{"formula": "glassy Si40N40O20", "case": "titanium replacing silicon (Ti_Si), average over sites", "xc": "r²SCAN", "remark": "the same calculation in HSE06 failed its lab check in oxides; a learned potential made the glass", "ε(0/+) − Ev [eV]": -0.10, "ε(−/0) − Ev [eV]": 2.49, "ε(2−/−) − Ev [eV]": 3.37}
{"formula": "glassy C78H22 (density 1.854 g/cm³)", "xc": "r²SCAN+rVV10", "remark": "a learned potential made the glass; this method failed its lab check; its conductivities tend to be low", "κAF at 600 K [W/m·K]": 1.72}
{"formula": "amorphous La40Ti32Ta28 oxide", "xc": "r²SCAN+rVV10", "remark": "a learned potential made the glass", "average La Born effective charge Z* [e]": 4.36, "average O Born effective charge Z* [e]": -2.49, "average Ta Born effective charge Z* [e]": 5.78, "average Ti Born effective charge Z* [e]": 4.57}
{"formula": "glassy Si46B5N49 (density 2.811 g/cm³)", "xc": "r²SCAN+rVV10", "remark": "a learned potential made the glass", "phonon heat capacity Cv(100 K) in the harmonic approximation [J/(g K)]": 0.175, "phonon heat capacity Cv(150 K) in the harmonic approximation [J/(g K)]": 0.335, "phonon heat capacity Cv(200 K) in the harmonic approximation [J/(g K)]": 0.482, "phonon heat capacity Cv(250 K) in the harmonic approximation [J/(g K)]": 0.609, "phonon heat capacity Cv(300 K) in the harmonic approximation [J/(g K)]": 0.715, "phonon heat capacity Cv(400 K) in the harmonic approximation [J/(g K)]": 0.870}